First-principles data

cubic Cu (copper) (Fm-3m), Mn_Cu–P_Cu defect pair, separated by 2.56 Å, their lattice sites by 2.53 Å, 4 host atoms adjacent to both, 108-site supercell; r2SCAN; shortest P-Cu distance: 2.47 Å; displacement of P off the lattice site: 0.05 Å